With DFT-r2SCAN, we obtain for a Ga atom (bonded to 4 O; 2.38 Å from the defect) at interstitial H (charge +1; as a hydroxyl; nearest metals Ga at 2.4 Å, Ga at 2.5 Å, In at 2.5 Å, In at 2.6 Å and Zn at 3.3 Å) in amorphous InGaZnO4 (remark: such values missed their lab check; a learned potential made the glass) a ⁷¹Ga QCC (C_Q) of -11.2 MHz and an electric field gradient asymmetry parameter of 0.81.
Calculations on a Ga atom (bonded to 4 O; 2.50 Å from the defect) at interstitial H (charge +1; as a hydroxyl; nearest metals Zn at 2.5 Å, In at 2.5 Å, Ga at 2.5 Å, Zn at 2.6 Å and In at 2.7 Å) in amorphous InGaZnO_x (In/Ga/Zn molar ratio 1/3/2) with DFT-r2SCAN (remark: such values missed their lab check; a learned potential made the glass) yield a ⁷¹Ga QCC (C_Q) of 15.1 MHz and an electric field gradient asymmetry parameter of 0.65.
With HSE06 on r²SCAN geometries, we obtain for a Ga atom (bonded to 4 O at 1.85 to 1.89 Å) in amorphous InGaZnO_x (In/Ga/Zn molar ratio 2/2/1) (undefected host, quenched structure no. 7) (remark: such values missed their lab check; a learned potential made the glass) a ⁷¹Ga QCC (C_Q) of 25.9 MHz.
With LAK on r²SCAN geometries, we obtain for a Ga atom (bonded to 4 O; 2.39 Å from the defect) at an O vacancy holding two H (charge +2; as one H on metal and a hydroxyl; the missing O was bonded to 3 Ga; nearest metals Ga at 1.8 Å, Ga at 1.8 Å, Ga at 2.6 Å, Ga at 3.1 Å and Ga at 3.5 Å) in Ga2O3 in the amorphous state (remark: such values missed their lab check; a learned potential made the glass) a ⁷¹Ga QCC (C_Q) of -19.4 MHz.